{"formula": "TaN(001)/a-Al2O3/TaN(001) stack", "case": "interface index 1", "xc": "r2SCAN meta-GGA", "remark": "one small model of the interface; the same calculation in HSE06 failed its lab check on electron barriers", "p-type SBH, EF − E_VBM(oxide) [eV]": 3.94}
{"formula": "stack of monoclinic HfO2(010) between TiN(001) electrodes with 7.5 more O per nm²", "case": "interface index 1", "xc": "HSE06 hybrid DFT", "remark": "one small model of the interface; this method failed its lab check on electron barriers", "p-type SBH, EF − E_VBM(oxide) [eV]": 3.45}